Fe7Co2 (P-3m1), +1.5% equibiaxial strain in (0001)
functional: hybrid DFT (HSE06)
net moment: 2.58 μB per atom

Cd2Zn2SSe3 (P3m1)
functional: Stillinger-Weber (force field)
volume: 24.5 Å³ per atom

Cs2CaV2O7 (I4/mmm)
functional: PBE+U
lattice constant a: 3.887 Å
lattice constant c: 24.60 Å

Au4Pb (I4/m)
functional: PET-OMAD-S (machine-learned potential)
elastic constant C44: 43.87 GPa
Poisson's ratio (Hill average): 0.419
longitudinal speed of sound in a polycrystal: 2.794 km/s
transverse speed of sound in a polycrystal: 1.042 km/s
elastic Debye temperature: 131.2 K